First-principles data

HSE06 ΔSCF gives a Si atom (bonded to 1 O at 1.61 Å, 1 S at 2.12 Å and 2 Si at 2.29 to 2.30 Å; bonded to the added S; 2.7 Å into the Si from the interface) at a regular Si-Si bond with added S (charge 0; 1.5 Å into the Si from the interface) in a stack of SiO2/Si(001) (model 3) (remark: atoms' shifts narrowly missed their lab check; one small model of the interface; the frozen core made Si's shifts 12% too large in test molecules) a Si 2p BE shift vs. the same atom without the defect of 0.59 eV.

r2SCAN + dilute-defect thermodynamics with r2SCAN vibrations predicts that the Al_i defect in AlRu [Pm-3m] (two Al atoms sharing one Al site, pair axis roughly ∥ ⟨110⟩) (remark: not checked against measurements; uses lower magnetic states in which it wasn't relaxed) has a base-10 logarithm of the equilibrium number of defects per lattice site at 400 °C in the stoichiometric compound of -38.4, a lg cd at thermal equilibrium, 400 °C, +0.2 at.% Al off stoichiometry, cd per lattice site of -36.4 and a lg cd at thermal equilibrium, 400 °C, +0.2 at.% Ru off stoichiometry, cd per lattice site of -40.4.

rev-vdW-DF2 predicts that Mg in place of one Al atom in the top plane of the Al/Ni-terminated NiAl(110) surface (remark: this method missed its lab check on pure metals) has a Mg-for-Al substitution energy vs. solid magnesium and aluminum of 0.34 eV and a segregation energy relative to the equivalent site 4.2 Å below the surface (negative if this site is favored) of -0.52 eV.

HSE06 predicts that polar orthorhombic (Pca21) HfO2 with La on 3.12% of the cation sites and F on 1.56% of the anion sites (stress-free, Hf31LaO63F SQS supercell, one configuration) (remark: not checked against measurements) has a lattice parameter a of 5.260 Å, a unit-cell edge b of 5.059 Å and a c-axis lattice parameter of 5.085 Å.

B3LYP-D4/C-PCM predicts that the INT2 structure on the aqueous-phase pathway for Si–O scission of Si(OH)F2-OSiH3 (a molecular model of SiO2) by the NH2O⁻ anion (3 further explicit waters, etchant at 1 mol/L, associative path; at this point: adduct) has an internuclear distance of the scissile Si–O bond to the leaving group of 1.763 Å.

transition-state theory on ωB97M-V//r2SCAN+rVV10 predicts that the reaction [C4H9S]* + MoO2Cl2 → Cl* + [C4H9S]MoO2Cl at a full inhibitor layer of butanethiol (bound by BuSH + OH* → C4H9S* + H2O; 2.7 per nm²) on amorphous TiO2 surface with an OH density of 4.1 nm⁻² (lateral cell area 1.46 nm², under 10 Pa of gas) (remark: not checked against measurements; in the adsorbed product the ligand only bridges to the surface; one patch of a glass that a learned potential made; with estimated vibrations) has an Ea for desorption of the gaseous product (Arrhenius, 400 °C) of 1.54 eV and a log10 of the desorption rate constant of the gaseous product in s⁻¹ at 400 °C of 8.0.

r2SCAN+rVV10 gives Se(SiMe3)2 adsorbed on hydroxylated α-Al2O3(0001), with 15.3 bridging OH per nm² (coverage 0.73 per nm², intact) (remark: not checked against measurements) an E_slab+ads − E_slab − E_ads,free of -0.89 eV.

r2SCAN+rVV10 predicts that the reaction Si-N + NH3 → Si-NH2 + H-N of one molecule with one Si-N bond in Si-rich a-SiN:H with 13 at.% H (Si52N56H16 model) (attack at Si bearing 1 H and 3 N, one 1.71 Å bond chosen as representative, leaving N attached to 3 Si with its other bonds 115° and 118° from it) (remark: not checked against measurements; the glass is a bond-switching model; other bonds change too; includes a lasting rearrangement of the glass) has a pre-reactive complex energy relative to the separated reactants (free molecule and empty glass) of 0.66 eV.